Simulation summary

crystal, space group, functional, shear modulus [GPa], Young's modulus [GPa]
Cu3Au-type La3In, -, r²SCAN, 22, 56
Sc2Te5O13, #2, r²SCAN+D4, 38, 91